Computed values

DFT-r2SCAN gives Hf2Pd2Sn (P4/mbm) a Bader volume averaged over Hf sites of 14.1 Å^3, a Bader volume averaged over Pd sites of 21.2 Å^3 and a Bader volume averaged over Sn sites of 24.0 Å^3.
DFT-r2SCAN gives HfZr4Ru (C2/m) a Bader volume averaged over Hf sites of 20.2 Å^3, a Bader volume averaged over Zr sites of 19.1 Å^3 and a Bader volume averaged over Ru sites of 28.5 Å^3.